1. Sc₄NiCu₂Ga (R3̄m, rhombohedral), point defect Ni_Ga (q = 0), 32-atom supercell, elemental reference states: HSE06 (remark: doubtful: it includes the strain energy of another functional's geometry) energy of formation 0.43 eV